Calculated properties

amorphous In-Ga-Zn oxide (In:Ga:Zn = 3:2:1), O atom (bonded to 1 In and 2 Ga; 3.83 Å from the defect) (the lower in shift of 2 such) at an O vacancy holding one H (charge +1; as H on metal; the missing O was bonded to 1 In, 1 Ga and 1 Zn; nearest metals Ga at 1.8 Å, In at 2.1 Å, Zn at 2.3 Å, Ga at 3.1 Å and In at 3.7 Å) by DFT-r2SCAN (remark: not checked against measurements; a learned potential made the glass; without the cell's charged background, about 0.2 eV higher per unit of positive charge; with the core hole its sign may differ) → O 1s BE shift (initial state only) vs. mean O BE of the defect-free film -0.17 eV, O 1s BE shift (initial state only, same atom, defective minus pristine) 0.01 eV
In-Ga-O in the amorphous phase (In:Ga at. ratio 2:1), O atom (bonded to 2 In and 1 Ga; 2.53 Å from the defect) at interstitial H (charge -1; as a hydroxyl; nearest metals Ga at 2.4 Å, In at 2.7 Å, In at 2.8 Å, Ga at 2.8 Å and In at 3.0 Å) by DFT-r2SCAN (remark: not checked against measurements; a learned potential made the glass; it may ionize in a larger cell; metals trap two of the electrons, and in HSE06 such forms are almost never as stable as charge +1; without the cell's charged background, about 0.2 eV higher per unit of positive charge; with the core hole its sign may differ) → O 1s BE shift (initial state only) vs. mean O BE of the defect-free film -0.18 eV, O 1s BE shift (initial state only, same atom, defective minus pristine) -0.22 eV
amorphous In-Ga-Zn oxide (In:Ga:Zn = 1:2:1), O atom (neighbours Ga at 1.84 Å (which has 4 O), Ga at 1.89 Å (4 O), Zn at 2.01 Å (4 O); H at 2.19 Å; 2.19 Å from the defect) at interstitial H (charge -1; as H on metal; nearest metals In at 1.7 Å, Ga at 1.8 Å, Ga at 2.5 Å, Zn at 3.1 Å and Ga at 3.4 Å) by DFT-r2SCAN (remark: not checked against measurements; a learned potential made the glass; usually not the lowest form at this charge; includes a lasting rearrangement of the glass; without the cell's charged background, about 0.2 eV higher per unit of positive charge; with the core hole its sign may differ) → O 1s BE shift (initial state only) vs. mean O BE of the defect-free film -0.39 eV, O 1s BE shift (initial state only, same atom, defective minus pristine) -0.80 eV
In-Zn-O in the amorphous phase (In:Zn at. ratio 5:1), O atom (bonded to 3 In; 3.30 Å from the defect) at an O vacancy holding one H (charge -1; as H on metal; the missing O was bonded to 3 In; nearest metals In at 1.7 Å, In at 1.9 Å, In at 2.3 Å, Zn at 3.0 Å and In at 3.8 Å) by DFT-r2SCAN (remark: not checked against measurements; a learned potential made the glass; it may ionize in a larger cell; metals trap two of the electrons, and in HSE06 such forms are almost never as stable as charge +1; without the cell's charged background, about 0.2 eV higher per unit of positive charge; with the core hole its sign may differ) → O 1s BE shift (initial state only) vs. mean O BE of the defect-free film -0.62 eV, O 1s BE shift (initial state only, same atom, defective minus pristine) -0.09 eV
amorphous In-Zn oxide (In:Zn = 1:1), O atom (bonded to 1 In and 3 Zn; 2.96 Å from the defect) at an O vacancy (charge 0; the missing O was bonded to 4 In; nearest metals In at 1.4 Å, In at 2.0 Å, In at 2.4 Å, In at 2.5 Å and Zn at 3.3 Å) by DFT-r2SCAN (remark: not checked against measurements; a learned potential made the glass; with the core hole its sign may differ) → O 1s BE shift (initial state only) vs. mean O BE of the defect-free film 0.61 eV, O 1s BE shift (initial state only, same atom, defective minus pristine) 0.16 eV
InGaZnO4 (amorphous, quench rate = 3 K/ps), O atom (bonded to 3 In and 1 Ga; to 2 In and 1 Ga without the defect; 2.48 Å from the defect) at an O vacancy with one H 2.2 Å away (charge -1; as H on metal; the missing O was bonded to 2 Ga and 1 Zn; the metals nearest to the vacant site are Ga at 1.6 Å, Ga at 1.6 Å, Zn at 2.1 Å, Ga at 3.2 Å and Zn at 3.4 Å) by DFT-r2SCAN (remark: not checked against measurements; a learned potential made the glass; metals trap two of the electrons, and in HSE06 such forms are almost never as stable as charge +1; without the cell's charged background, about 0.2 eV higher per unit of positive charge; with the core hole its sign may differ) → O 1s BE shift (initial state only) vs. mean O BE of the defect-free film 0.10 eV, O 1s BE shift (initial state only, same atom, defective minus pristine) 0.04 eV
amorphous In-Ga-Zn oxide (In:Ga:Zn = 1:3:2), O atom (bonded to 1 In, 1 Ga and 2 Zn; 3.26 Å from the defect) at an O vacancy (charge 0; the missing O was bonded to 2 Ga and 2 Zn; nearest metals Zn at 1.5 Å, Ga at 1.5 Å, Zn at 2.3 Å, Ga at 2.3 Å and Ga at 3.5 Å) by DFT-r2SCAN (remark: not checked against measurements; a learned potential made the glass; with the core hole its sign may differ) → O 1s BE shift (initial state only) vs. mean O BE of the defect-free film 0.69 eV, O 1s BE shift (initial state only, same atom, defective minus pristine) 0.12 eV
Ga-Zn-O in the amorphous phase (Ga:Zn at. ratio 1:2), O atom (bonded to 4 Zn; 3.89 Å from the defect) at interstitial H (charge -1; as H on metal; nearest metals Zn at 1.6 Å, Zn at 2.0 Å, Zn at 2.7 Å, Zn at 2.9 Å and Zn at 3.0 Å) by DFT-r2SCAN (remark: not checked against measurements; a learned potential made the glass; usually not the lowest form at this charge; includes a lasting rearrangement of the glass; without the cell's charged background, about 0.2 eV higher per unit of positive charge; with the core hole its sign may differ) → O 1s BE shift (initial state only) vs. mean O BE of the defect-free film -0.17 eV, O 1s BE shift (initial state only, same atom, defective minus pristine) -0.02 eV